r2SCAN+rVV10 predicts that C14H12BNO8 in P-1 has a shortest H–O bond length of 0.98 Å, a shortest H–N bond length of 1.06 Å, a shortest C–H bond length of 1.08 Å, a shortest C–O bond length of 1.23 Å, a shortest B–O bond length of 1.35 Å and a nearest-neighbour C–C distance of 1.38 Å. r2SCAN+rVV10 gives TlK2RbI4 in P2/m a Tl 6p orbital occupancy per atom of 0.9, an I 5p orbital occupancy per atom of 5.6 and an I 5p-band center vs. VBM (occupied states) of -0.97 eV. r2SCAN+rVV10 gives PtRhSb6 in C2/m an atomic volume of 25.7 Å^3/atom. r2SCAN gives SnPtRh6 in C2/m an elastic constant C44 of 127 GPa, an elastic constant C55 of 89.7 GPa, an elastic constant C66 of 122 GPa, an elastic constant C15 of -25.2 GPa, an elastic constant C25 of -5.6 GPa and an elastic constant C35 of 18.1 GPa. r2SCAN predicts that HfTiRh2 in P4/mmm has an incompressibility of 199 GPa. r2SCAN predicts that Sc2MgPt9 in P4/mmm has a rigidity modulus of 93.0 GPa, a tensile modulus of 244 GPa, a Poisson ratio of 0.31, a calculated density of 16.6 g/cm3, a bulk modulus B of 214 GPa and a Ranganathan–Ostoja-Starzewski anisotropy index of 0.32. r2SCAN+U+rVV10 shifted to the HSE06 gap gives MnRb4Br7 in C2/m a refractive index n (λ → ∞) of 1.93, a high-frequency dielectric constant ε∞ of 3.71, a real part of the complex refractive index at 589 nm of 1.55, a zero-frequency electronic birefringence Δn(0) of 0.319, an optical anisotropy Δn (589 nm) of 1.038 and a photon energy at which the direct absorption coefficient reaches 1 μm⁻¹ of 1.35 eV. r2SCAN predicts that AgCa2GeSi2 in Fmmm has a mean atoms-in-molecules (AIM) basin volume for Ca of 14.4 Å³, a mean atoms-in-molecules (AIM) basin volume for Ag of 26.0 Å³, a mean atoms-in-molecules (AIM) basin volume for Ge of 27.6 Å³ and a mean atoms-in-molecules (AIM) basin volume for Si of 24.4 Å³. r2SCAN+U predicts that Rh2MnTeO8 in P2/m has a total DOS at the Fermi energy calculated with SOC of 0.33 per eV per atom. r2SCAN+rVV10 predicts that thallium dilead pentabromide in I4/mcm has a mean atoms-in-molecules (AIM) basin volume for Tl of 30.3 Å³, a mean atoms-in-molecules (AIM) basin volume for Pb of 23.7 Å³ and a mean atoms-in-molecules (AIM) basin volume for Br of 33.5 Å³. r2SCAN+U predicts that Cr4CdMgO8 in F-43m has a density-of-states mass of conduction electrons of 2.1 m_0, a CB effective density of states at 300 K of 7.4e+19 cm⁻³, an energy offset of the next same-spin conduction band of 0.00 eV, a hole eff. mass of 3.2 m_0, a valence-band density-of-states effective mass of 4.4 m_0 and an effective density of states in the valence band at 300 K of 2.4e+20 cm⁻³. r2SCAN gives GaZrPt2 in Cmcm an Im ε_inter at ħω = 0.5 eV of 15, an Im ε_inter at ħω = 0.75 eV of 12, an Im ε_inter at ħω = 1 eV of 18, an Im ε_inter at ħω = 1.25 eV of 20, an Im ε_inter at ħω = 1.5 eV of 21 and an Im ε_inter at ħω = 2 eV of 23. r2SCAN predicts that Al2Nb5Sb in I4/mcm has a D(EF) of 0.29 per eV per atom. r2SCAN gives SnPdSr in Pnma a CIELAB lightness L* of 72, a CIELAB a* of 4, a colour coordinate b* of -2 and a metric chroma C*ab of 4. r2SCAN gives Na8As2S in C2/m an effective mass of holes in the b direction of 0.33 m_0, a mh* (2° from c) of 3.4 m_0 and a mh at 2° to the (100) plane normal of 7.7 m_0. r2SCAN+rVV10 gives In2PrRbBr6 in R3 a conduction-band effective mass parallel to the ab plane of 2.1 m_0 and an electron effective mass along [001] of 2.0 m_0.